{"compound": "trigonal Ag₂SrS₂", "space_group": "P3̄m1, No. 164", "method": "PET-OMat-S (machine-learned potential)", "modulus of rigidity (Hill average) [GPa]": 22.25, "E_Hill [GPa]": 58.91, "stiffness matrix element C11 [GPa]": 92.06, "stiffness matrix element C12 [GPa]": 40.69, "stiffness matrix element C13 [GPa]": 37.44, "stiffness matrix element C33 [GPa]": 87.26}
{"compound": "Mg2AuIn", "space_group": "P4/mmm", "method": "DFT (PBEsol)", "theoretical electronic band gap [eV]": 0.00}
{"compound": "trigonal Ag₂RbCsTe₂", "space_group": "P3̄m1, No. 164", "method": "DFT (r2SCAN)", "average volume per atom [Å³ per atom]": 36.2}
{"compound": "orthorhombic ZnCd₂MgTe₄", "space_group": "Pmm2, No. 25", "method": "hybrid DFT (HSE06)", "ΔE_f [eV per atom]": -0.71}